Computed values

Calculations on rhombohedral TaNbV3Al in R3m with PET-OMat-S (machine-learned potential) yield a volume of 15.3 Å³/atom.
Calculations on trigonal Ta5W4 in P-3m1 with mBEEF yield a volume of 16.3 Å³/atom.